Computed values

[r2SCAN+rVV10] AgMg(110)/TiSi-terminated Ti5Si3(0001) interface: work of interfacial separation per unit area = 2.14 J m⁻², work of adhesion (capped at twice the metal surface energy) = 2.14 J m⁻², equilibrium wetting angle θ_eq = 16 degrees, interfacial spacing d = 2.12 Å
[r2SCAN+rVV10] cubic Au(100) on tetragonal CaHI(001) (remark: this method failed a lab check: work of separation): interface separation energy = 0.44 J m⁻²
[r2SCAN+rVV10] Re(0001)/Sr-terminated SrHfO3(101) interface (remark: this method failed a lab check: a work of adhesion's change between two substrates): work of interfacial separation per unit area = 1.20 J m⁻², work of adhesion (capped at twice the metal surface energy) = 1.20 J m⁻², equilibrium wetting angle θ_eq = 129 degrees
[r2SCAN+rVV10] orthorhombic Ba2ZnAs2(010) on orthorhombic SrZnO2(101): interface separation energy = 0.86 J m⁻², shortest interfacial contact distance = 2.57 Å, interface dipole potential = -0.01 eV
[r2SCAN+rVV10] cubic Pt(111) on hexagonal CdS(0001)A (remark: this method failed a lab check: work of separation): interface separation energy = 2.01 J m⁻²
[r2SCAN+rVV10] cubic ZnTe(110) on cubic LiZnN(110): interface separation energy = 0.78 J m⁻², shortest interfacial contact distance = 1.97 Å, interface dipole potential = 1.57 eV
[r2SCAN+rVV10] orthorhombic GeSe(001) on orthorhombic GdScO3(100): interface separation energy = 0.55 J m⁻², shortest interfacial contact distance = 1.94 Å, interface dipole potential = 0.89 eV
[r2SCAN+rVV10] cubic ZrN(100) on tetragonal Mo2N(001): interface separation energy = 2.33 J m⁻², shortest interfacial contact distance = 2.32 Å, work function of ZrN minus that of Mo2N = -1.62 eV
[r2SCAN+rVV10] orthorhombic SrSn(111) on tetragonal BaSrTi2O6(100) [perovskite (110)] (remark: this method failed a lab check: work of separation): interface separation energy = 1.39 J m⁻²
[r2SCAN+rVV10] tetragonal Si3Ge(112) [diamond structure (110)] on hexagonal NaO(10-10): interface separation energy = 2.29 J m⁻², shortest interfacial contact distance = 1.64 Å, interface dipole potential = 2.82 eV
[r2SCAN+rVV10] Rh(001)/quartz-structured SiO2(0001) interface (remark: this method failed a lab check: a work of adhesion's change between two substrates): work of interfacial separation per unit area = 0.38 J m⁻², work of adhesion (capped at twice the metal surface energy) = 0.38 J m⁻², equilibrium wetting angle θ_eq = 151 degrees
[r2SCAN+rVV10] rhombohedral BaTiF6(10-10) on cubic Lu2O3(100): interface separation energy = 1.22 J m⁻², shortest interfacial contact distance = 1.70 Å, interface dipole potential = -0.64 eV
[r2SCAN+rVV10] P-4m2 AlGaAs2(112) [zincblende (110)] on P63/mmc MoSe2(0001): interface separation energy = 0.26 J m⁻², shortest interfacial contact distance = 3.51 Å, interface dipole potential = -0.03 eV
[r2SCAN+rVV10] cubic Sr3BiN(110) on hexagonal AlN(11-20): interface separation energy = 0.69 J m⁻², shortest interfacial contact distance = 2.58 Å, interface dipole potential = -0.96 eV
[r2SCAN+rVV10] orthorhombic BaTiO3(010) on tetragonal CoF2(100): interface separation energy = 1.72 J m⁻², shortest interfacial contact distance = 1.92 Å, interface dipole potential = -1.30 eV
[r2SCAN+rVV10] trigonal HfSe2(0001) on tetragonal AgInTe2(001): interface separation energy = 0.14 J m⁻², shortest interfacial contact distance = 3.68 Å, interface dipole potential = 0.04 eV
[r2SCAN+rVV10] tetragonal La2BiO2(103) on trigonal Ta2C(0001): interface separation energy = 2.39 J m⁻², shortest interfacial contact distance = 2.13 Å, work function of La2BiO2 minus that of Ta2C = -1.52 eV
[r2SCAN+rVV10] R-3m BaGeF6(10-10) on I4/mmm SrO2(001): interface separation energy = 0.34 J m⁻², shortest interfacial contact distance = 2.54 Å, interface dipole potential = 0.49 eV
[r2SCAN+rVV10] tetragonal Pt2Si(101) on orthorhombic Nb3B4(001): interface separation energy = 4.12 J m⁻², shortest interfacial contact distance = 2.70 Å, work function of Pt2Si minus that of Nb3B4 = 0.93 eV
[r2SCAN+rVV10] orthorhombic CoB(001) on hexagonal BeO(10-10) (remark: this method failed a lab check: work of separation): interface separation energy = 1.26 J m⁻²
[r2SCAN+rVV10] Ir(111)/MoB2(10−14) interface: work of interfacial separation per unit area = 4.03 J m⁻², work of adhesion (capped at twice the metal surface energy) = 4.03 J m⁻², interfacial spacing d = 1.94 Å
[r2SCAN+rVV10] orthorhombic Mg2SiO4(100) on tetragonal HfSiO4(110): interface separation energy = 0.71 J m⁻², shortest interfacial contact distance = 1.98 Å, interface dipole potential = -0.16 eV
[r2SCAN+rVV10] cubic RuAl(110) on cubic BN(110) (remark: this method failed a lab check: work of separation): interface separation energy = 2.20 J m⁻²
[r2SCAN+rVV10] tetragonal PdHg(101) on TiO2(110) [P42/mnm] (remark: this method failed a lab check: work of separation): interface separation energy = 0.62 J m⁻²